First-principles data

Within MACE-MPA-0 (machine-learned potential), a neutral vacant carbon site in trigonal V2CS2 [P-3m1, trigonal] (35-atom cell, from the pure elements) (remark: doubtful: it includes the strain energy of another functional's geometry) is found to have an energy of formation of 1.2 eV. A neutral B interstitial in Co7Al [Fm-3m] (32-atom cell, Al-rich) was studied in PET-OMat-S (machine-learned potential), where its energy of formation equals 0.5 eV.